Simulation summary

lead germanide PbGe₃ (space group No. 115); r2SCAN+rVV10; volume: 26.8 Å³ per atom